We ran optB86b-vdW on a stack of α-In2Se3 (fourfold side down), α-In2Se3 (fourfold side down) and α-In2Se3 (fourfold side up) (bottom to top) in AbBcA CbBaC AcBbA stacking (sites lettered from the bottom, anions in capitals) (remark: not checked against measurements; rough, as the gap is nearly or fully closed) and found that its E$_b$ per interface is 19.71 meV/Å^2, its electrostatic potential jump from the vacuum below to the vacuum above is -698.7 mV and its perpendicular 2D polarization P$_⊥$ (positive from bottom to top) is -6.186 pC/m.

When parallel bilayer BN on the sliding pathway with initial state Ab Bc and final state Ab Ca (at -2% biaxial strain, sites lettered from the bottom, anions in capitals) is calculated with rev-vdW-DF2 (remark: not checked against measurements; sensitive to the choice of valence shells), the interlayer binding energy E$_b$ is 20.53 meV/Å^2, the sliding energy barrier is 3.83 meV per unit cell, the interlayer sliding barrier per unit area is 0.731 meV/Å^2 and the max. interlayer shear stress is 256 MPa.

When a 4 ML WSe$_2$ film with an AbA-CaC-AbA-BcB stacking pattern (sites lettered from the bottom, anions in capitals) is calculated with DFT (LDA) (remark: not checked against measurements; the LDA lacks long-range dispersion), the E$_b$ per interface is 12.45 meV/Å^2.

When a 5-layer stack of WS2 in AbA BcB AbA BaB CbC stacking (sites lettered from the bottom, anions in capitals) is calculated with r2SCAN+rVV10 (remark: not checked against measurements), the E$_b$ per interface is 22.42 meV/Å^2, the electrostatic potential jump from the vacuum below to the vacuum above is 55.1 mV and the perpendicular 2D polarization P$_⊥$ (positive from bottom to top) is 0.488 pC/m.